V_O with added N near the a-SiO2/a-InGaZnO4 interface (model 2), 1.3 Å deep in a-InGaZnO4, measured from interface 2
functional: TASK
remark: one site in one model; shallow levels aren't counted; the defect moves or rebonds away from this site; includes a wider rearrangement of the stack; a more oxidized form may be more stable
stable charge state at the VBM of amorphous InGaZnO4: 5 e